First-principles data

bilayer of boron phosphide on WSSe (Se-W-S from the bottom) in AbA Cb stacking, stacking listed bottom to top, anions in uppercase, layers strained to a common in-plane lattice constant by rev-vdW-DF2 (remark: not checked against measurements; sensitive to the choice of valence shells) → energy relative to AbA Ba stacking -27.72 meV per unit cell, interlayer spacing between the facing atomic planes 3.271 Å